First-principles data

Crystal	Case	Functional	Remark	Result
clean Si(001)-(2×1) surface	band of the antisymmetric Si-H stretch of SiH2 bonded to two Si (one mode per cell) at the reacting site after the step SiH2(g) → SiH2* (at the two atoms of one dimer (bare Si and bare Si)), slab model with a cell area of 2.4 nm²	rev-vdW-DF2	the product may have lower forms	average bond length for the stretching mode 1.495 Å
α-cristobalite SiO2(101) slab bearing 4.9 NH2 per square nanometer of surface	band of the antisymmetric Si-C stretch of CH3 bonded to Si (mixed with the rock of CH3 bonded to Si; symmetric Si-N stretch of NH bonded to two Si; the higher in wavenumber of 2 such; one mode per cell) at the reacting site after the step N-H* + SiMe3(NMe2) → N-SiMe3* + HNMe2, slab model with a cell area of 1.6 nm²	rev-vdW-DF2	one of several forms of this termination; the product may have lower forms	average bond length for the stretching mode 1.880 Å
β-Si3N4(0001) with 6.0 NH2 and 6.0 NH per nm²	band of the symmetric N-H stretch of NH2 bonded to Si (one mode per cell) at the reacting site before the step N-MoF5* + NH3 → N-MoF4(NH2)* + HF (earlier: MoF6 binds at N-H and loses F as HF; one surface proton had also moved), 1.5 nm² cell	r2SCAN+rVV10	-	average bond length for the stretching mode 1.012 Å; axial component of the bond's Cartesian interatomic force constant 41.8 eV/Å²
amorphous Al2O3 with 7.2 OH per nm²	band of the antisymmetric Si-C stretch of CH3 bonded to Si (mixed with the rock of CH3 bonded to Si; 2 modes per cell) at the reacting site after the step O-H* + SiMe3(NMe2) → O-SiMe3* + HNMe2, 1.1 nm² cell	rev-vdW-DF2	one small patch, and a learned potential made the glass; the product may have lower forms	average bond length for the stretching mode 1.883 Å